Simulation summary

Formula	Symmetry	Method	Energy separation ΔE to the next valence band [eV]
LiSrBO3	P21/c, monoclinic	DFT (r2SCAN)	0.00
C15H15NO4	P-1, triclinic	r2SCAN+rVV10	0.08
RbPbSbBr6	P312	r2SCAN+rVV10	0.25
Ba3Co2O8	R-3m, rhombohedral	r2SCAN+U	0.00
Cd6GeO8	Fm-3m	DFT (r2SCAN)	0.00
Tl2MgCdBr6	R-3	r2SCAN+rVV10	0.00
C6H9N7O3	P-1, triclinic	r2SCAN+rVV10	0.02
Tb3NTe3	P21/c, monoclinic	r2SCAN+rVV10	0.23